Calculated properties

| Crystal | Symmetry | System | Method | Remark | Result |
|---|---|---|---|---|---|
| zinc-blende AlAs | F-43m | Bi substituting for As, 6.25% Bi | HSE06 hybrid DFT | - | length of lattice vector a 5.721 Å; mean dopant-site bond length (CN = 4) 2.659 Å; atomic volume change ΔΩ/Ω_0 2.077 % |
| Ti2MnIr2NiAl2 | P-4m2, tetragonal | point defect Ru_Ir (site 1 of 2), 1 out of 8 | r2SCAN+SOC | - | electronic density of states near the Fermi level (within about 0.4 eV) 0.440 states/eV per atom |
| NiCo2Se4 | I41/amd, tetragonal | point defect S_Se, 1 out of 16 | r2SCAN+rVV10+SOC | doubtful: it includes the strain energy of another functional's geometry | substitutional energy -0.38 eV |
| Hf2IrPd | Cmcm, orthorhombic | (010) surface plane, t_film = 9.6 Å | optB88-vdW | - | WF 4.15 eV |
| MgCu3Zn2 | P63/mmc | (10-10) surface, 10.8 Å film | r2SCAN meta-GGA | - | electronic density of states near the Fermi level (within about 0.2 eV) 0.344 states/eV per atom |
| BaSrMgAs2 | Cmc21, orthorhombic | (100) surface plane, t_film = 4.5 Å | r2SCAN meta-GGA | - | surface energy γ 0.70 J/m² |
| TaVMo2O11 | R3m, rhombohedral | sheet, 1 layer thick | rev-vdW-DF2 | - | theoretical bandgap energy 1.37 eV |
| Sn3S4Se2 | P3m1, trigonal | point defect Sb_Se (site 1 of 2), 1 out of 14 | rVV10 | - | theoretical energy gap between occupied and unoccupied states 0.000 eV |
| CsCrTe2 | R-3m | (11-20) surface, 8.3 Å film | HSEsol | - | theoretical bandgap energy 0.47 eV |
| TaIrSi | Pnma, orthorhombic | (001) surface plane, t_film = 3.6 Å | r2SCAN+D3(BJ) | - | surface energy γ 3.18 J/m² |
| SnGeSe4 | P1 | - | HSE06 hybrid DFT | - | theoretical largest energy gap near the Fermi level 2.370 eV; theoretical energy gap between occupied and unoccupied states 2.370 eV |
| La2Pt2Pd4B | I4/mmm | Zn substituting for Pt, 1 in 8 | DFT (PBEsol) | - | electronic density of states near the Fermi level (within about 0.4 eV) 0.357 states/eV per atom |
| Cd3STe2 | P3m1, trigonal | (11-20) surface plane, t_film = 11.1 Å | PET-OMAD-S (machine-learned potential) | - | surface energy γ 0.22 J/m² |
| Al2WO6 | P-31m, trigonal | (11-20) surface plane, t_film = 9.5 Å | sX-LDA | - | VBM depth below vacuum 8.95 eV |
| Ga3Al3P4As2 | Cm, monoclinic | point defect Va_P (q = 0) (site 2 of 4), periodic cell with 36 atoms | DD-r2SCANH | doubtful | total magnetization of the cell 0.000 Bohr magnetons; highest spin magnetic moment among all atomic sites 0.000 Bohr magnetons |
| ε-titanium monoxide | - | - | PBEsol+DMFT | - | max. long-lived d moment (PM state) 0.000 Bohr magnetons; largest instantaneous d-shell moment m_inst 1.477 Bohr magnetons |